Calculated properties

beta-silicon nitride, N-site Ge, N site with Si coordination number 3 and average bond distance 1.74 Å, supercell moment 1 μB for charge -2, 0 μB for charge -3 by HSE06 hybrid DFT (remark: it has rearranged away from the named sites; one charge is never the lowest (negative U)) → mass-weighted displacement ΔQ between the charge states (-2/-3) 2.06 amu^½ Å, largest displacement of an atom between the charge states (-2/-3) 0.18 Å
Al at the Σ7 (111) twist grain boundary in fcc Cu, one solute atom per 1.16 nm² by r2SCAN meta-GGA (remark: only its sign was checked against measurements) → Rice-Wang change in the work of separation per solute atom (negative if embrittling) (solute at its most stable site on either fracture surface) -0.11 eV, change in the work of separation per area (solute at its most stable site on either fracture surface) -0.02 J/m²